amorphous Si4O5N2, reaction Si-N + HBr → Si-Br + H-N of one molecule with one Si-N bond, at one 1.75 Å bond picked for a low product, with the attacked Si bonded to 2 O and 2 N, and the leaving N to 3 Si at angles of 88° and 137° to the bond, before the molecule comes / r2SCAN+rVV10 (remark: a learned potential made the glass) / partial charge of the attacked silicon from Bader analysis 3.18 e / net atomic charge of the leaving N from Bader analysis -2.32 e
hydrogenated a-Si containing 10 atomic percent hydrogen (represented by H12Si108), reaction Si-H + HCl → Si-Cl + H2 of one molecule with one Si-H bond, at one 1.49 Å bond picked for a low transition state, with the attacked Si bonded to H at 1.49, Si at 2.40, Si at 2.44 and Si at 2.47 Å, and the leaving H to 1 Si, in the product / r2SCAN+rVV10 (remark: a learned potential made the glass) / partial charge of the attacked silicon from Bader analysis 0.57 e / atoms-in-molecules (AIM) net charge of the molecule's chlorine -0.75 e